First-principles data

crystal  space group  system  method  remark  result
hydroxylated monoclinic HfO2(-111), with 2.3 terminal OH and 2.3 bridging OH per nm²  -  band of the bend of OH bonded to two Hf (the higher in wavenumber of 2 such; one mode per cell) at the reacting site before the step O-H* + ZnEt2 → O-ZnEt* + C2H6, 1.3 nm² cell  DFT-PBEsol  such values missed their lab check in r2SCAN+rVV10  harmonic wavenumber 1147 cm-1
hydroxylated α-cristobalite SiO$_{2}$(101) (single silanols, 4.9 OH/nm²)  -  band of the O-H stretch of hydrogen-bonded OH bonded to Si (one mode per cell) at the reacting site after the step O-HfCl3* + H2O → O-HfCl2(OH)* + HCl (earlier: HfCl4 binds at O-H and loses Cl as HCl), in-plane cell area of 1.6 nm²  r²SCAN+rVV10  such values missed their lab check in r2SCAN+rVV10; the product may have lower forms  harmonic wavenumber 3408 cm-1; harmonic frequency with H replaced by D 2489 cm-1
H-terminated Si(001)-(2×1)  -  band of the Ge-H stretch of GeH bonded to three Si (one mode per cell) at the reacting site before the step BH3(g) + H* → BH2* + H2(g) (at a surface Ge atom next to Si), in-plane cell area of 2.4 nm²  rev-vdW-DF2  -  harmonic wavenumber 1983 cm-1
hydroxyl-terminated α-Al$_{2}$O$_{3}$(0001) (15.3 μ-OH/nm²)  -  band of the bend of OH bonded to two Al and Hf (the higher in wavenumber of 2 such; one mode per cell) at the reacting site after the step O-H* + HfI4 → O-HfI3* + HI, in-plane cell area of 1.4 nm²  r²SCAN+rVV10  such values missed their lab check in r2SCAN+rVV10; the product may have lower forms  harmonic wavenumber 1120 cm-1; harmonic frequency with H replaced by D 835 cm-1
β-Si$_{3}$N$_{4}$  P6$_{3}$/m  H$_{\mathrm{i}}$-C$_{\mathrm{N}}$ pair, charge 0, Cs symmetry, local vibrational mode: the 2nd highest of 2, a bend or wag of H across its bond to C  HSE06 at r²SCAN's lattice  may lie within the host's longitudinal optical band  harmonic wavenumber 1170 cm-1
hexagonal La$_{2}$O$_{3}$  -  H$_{\mathrm{i}}$-N$_{\mathrm{O}}$ pair, charge 0, at a 6-fold site of O, C3v symmetry, local vibrational mode: the highest of 2, mainly a stretch of N-H  HSE06 at r²SCAN's lattice  -  harmonic wavenumber 3430 cm-1
InGaZnO$_{4}$  P2/m  N$_{\mathrm{O}}$-F$_{\mathrm{O}}$ pair, Ga and Zn ordered in rows, charge 0, C1 symmetry, local vibrational mode: the only one  HSE06 at r²SCAN's lattice  its lab check passed, but had no case like this  harmonic wavenumber 757 cm-1
bare AlN(10-10)  -  gain peak (mostly the symmetric C-H stretch of CH3 bonded to Si) in the infrared difference spectrum (after less before, reacting groups only, field normal to the surface, 20 cm-1 line width) of the step SiMe3(NMe2) → SiMe3* + NMe2*, 0.9 nm² cell  r²SCAN+rVV10  the product may have lower forms  harmonic wavenumber 3010 cm-1